Calculated properties

We ran LDA on ordered HgS<sub>0.6</sub>Se<sub>0.4</sub> (I-4m2) (remark: without LO-TO splitting) and found that its highest Γ-point phonon frequency is 268 1/cm. When a sheet of WSSe (+1.5% biaxial strain in its plane) is calculated with GGA-PBEsol (remark: without LO-TO splitting), the highest Γ-point phonon frequency is 413 1/cm.